DFT results

- Al₃Y₄ (P6/mmm): r²SCAN formation enthalpy -0.32 eV/atom
- Sm2GaSbO7 (Imma): r²SCAN formation enthalpy -2.77 eV/atom
- Co₃Sn₂Zr₂ (R3m): r²SCAN formation enthalpy -0.41 eV/atom
- Mn₂Ni₁₅Sc₂ (R3̄m): r²SCAN formation enthalpy -0.20 eV/atom
- Al₄PtRuY₂ (Amm2): r²SCAN formation enthalpy -0.85 eV/atom
- CaV2Al20 (Fd-3m): r²SCAN formation enthalpy -0.18 eV/atom
- Sr2MgAg4Sn3 (P-4m2): r²SCAN formation enthalpy -0.37 eV/atom
- As₆Ce₂Sr₃Zr (C2/m): r2SCAN+rVV10 formation enthalpy -1.47 eV/atom
- Na2MnTi2Te6 (C2/m): r2SCAN+rVV10 formation enthalpy -0.83 eV/atom
- BaCl₄Co (I4₁/amd): r2SCAN+U+rVV10 formation enthalpy -1.94 eV/atom
- Ba3Cu2Ge4 (C2/m): r²SCAN formation enthalpy -0.53 eV/atom
- AlCaGePt₂ (P4/nmm): r²SCAN formation enthalpy -0.99 eV/atom
- PrCrB4 (Pbam): r²SCAN formation enthalpy -0.52 eV/atom
- Au₂Ir₂Sc₅ (Cmce): r²SCAN formation enthalpy -0.86 eV/atom
- C₁₉H₁₃Cl₂NO₂S (P1̄): r2SCAN+rVV10 formation enthalpy -0.09 eV/atom
- NbPd6Sn (P4/mmm): r²SCAN formation enthalpy -0.45 eV/atom
- BaRh₃Si₂ (Imma): r²SCAN formation enthalpy -0.88 eV/atom
- C₃₈H₃₄N₆ (P1̄): r2SCAN+rVV10 formation enthalpy -0.01 eV/atom
- BCsNa₂Se₃ (Pmmn): r2SCAN+rVV10 formation enthalpy -1.01 eV/atom
- Rb2UHfS6 (R-3m): r2SCAN+rVV10 formation enthalpy -1.58 eV/atom
- Cs₂F₁₂KMn₃ (C2/c): r2SCAN+U formation enthalpy -2.98 eV/atom
- Ba₅Hg (C2/m): r²SCAN formation enthalpy -0.20 eV/atom
- B₃O₉RbSr₄ (Ama2): r²SCAN formation enthalpy -2.99 eV/atom
- BaIn3Sn (Imm2): r²SCAN formation enthalpy -0.47 eV/atom